DFT results

## Ti2GeO6 in C2/c, #15, iron replacing germanium, on 1 of 4 sublattice sites
HSE06 hybrid DFT results
theoretical widest gap near the Fermi level: 2.556 eV
theoretical gap between filled and empty levels: 2.556 eV
net spin moment of the cell: 4 μB
largest spin moment on one atom: 3.301 μB